Within r2SCAN, Co replacing Al at the coincidence interface of IrAl(110) with O-terminated α-quartz SiO2(0001) (one solute atom per 1.27 nm², matched at 10:6 surface cells, rotated by 0°, SiO2 strained by 1.4% and -0.6%) (remark: not checked against measurements; an idealized interface, with no sites tried inside the SiO2; the partner has distorted; the host has moments that may be an artifact; the conductor would break within itself first; the fracture surfaces are metastable; the bare oxygen-rich face may have a lower form) is found to have a free-surface segregation energy from a substitutional site in bulk IrAl (negative if bound) (solute on the IrAl fracture surface) of 0.03 eV.